Simulation summary

Compound	Case	Method	Remark	Result
bare Ir(111) surface	Br atom (bonded to Ti, and to Ir of the surface; one of 3 alike) of intact adsorbed TiBr4, surface coverage 0.98 nm⁻²	RPBE ΔSCF on r²SCAN+rVV10 geometries	its lab check passed, but had no case like this	Br 3d5/2 BE (vs. EF, one-point calibration to experiment) 68.68 eV
(-111)-oriented monoclinic ZrO2 after surface hydroxylation (4.5 × 10¹⁴ OH/cm² in bridging sites)	Br atom (bonded to Hf, and to Zr of the surface; accepting an H bond from O; one of 2 alike) of intact adsorbed HfBr4, surface coverage 0.75 nm⁻²	PBEsol ΔSCF on r²SCAN+rVV10 geometries	its lab check passed, but had no case like this; a bond of the surface opens	Br 3d5/2 core-level binding energy (CLBE, from the surface's pre-adsorption vacuum level, aligned to one measured peak) 73.76 eV
hydroxylated α-Al2O3(0001), with 15.3 bridging OH per nm²	Br atom (in Br5Ta; bonded to Ta; accepting 2 H bonds from O; one of 5 alike) of reacted TaBr5 (turned into Br5HOTa (with OH from the slab, with no bond to the surface)), coverage 0.73 per nm²	r²SCAN ΔSCF on r²SCAN+rVV10 geometries	its lab check passed, but had no case like this; other products may be lower	Br 3d5/2 core-level binding energy (CLBE, from the surface's pre-adsorption vacuum level, aligned to one measured peak) 73.03 eV
bare W(110) surface	Br atom (bonded to H, and to 2 W of the surface) of intact adsorbed HBr, surface coverage 0.88 nm⁻²	PBEsol ΔSCF on r²SCAN+rVV10 geometries	its lab check passed, but had no case like this; at best metastable, as a reacted form is lower	Br 3d5/2 BE (vs. EF, one-point calibration to experiment) 70.99 eV
bare bixbyite In2O3(111)	Br atom (bonded to 2 In of the surface) of reacted HBr (split into Br (on In) and H (on O)), coverage 0.56 per nm²	PBEsol ΔSCF on r²SCAN+rVV10 geometries	its lab check passed, but had no case like this; other products may be lower	Br 3d5/2 core-level binding energy (CLBE, from the surface's pre-adsorption vacuum level, aligned to one measured peak) 74.06 eV